First-principles data

PBEsol+D3 gives Ba₃OS₄Si (space group No. 160) (under an applied pressure of 1.5 GPa) a calculated minimum direct band gap of 2.769 eV.
N12-SX gives Sr3SnGe5P6 (space group Cm) a calculated minimum direct band gap of 0.570 eV.
PBEsol gives Hf₄SSe₉Ti (space group No. 156) a calculated minimum direct band gap of 0.216 eV.
r2SCAN50 gives germanium disulfide (space group No. 137) a calculated minimum direct band gap of 5.234 eV.
HLE16 gives H₁₄O₅Sn₆ (space group No. 5) (under an applied pressure of 3 GPa) a calculated minimum direct band gap of 1.658 eV.
HISS gives N-niobium(V) oxide ((001) in-plane biaxial strain of -1%) a calculated minimum direct band gap of 4.415 eV, a direction-averaged hole mass m_h (harmonic mean) of 9.326 m₀, a strain energy per atom of 4.003 meV per atom and an average in-plane stress (tensile positive) of -4.693 GPa. Measurements on unstrained Nb2O5 (orthorhombic, Pbam) find a band gap of 3.5 eV.
LDA predicts that F₅InMg (space group No. 71) has a calculated minimum direct band gap of 4.085 eV.
GW (G₀W₀@r2SCAN) gives Mg5BeSSe5 (space group R3) a calculated minimum direct band gap of 4.674 eV.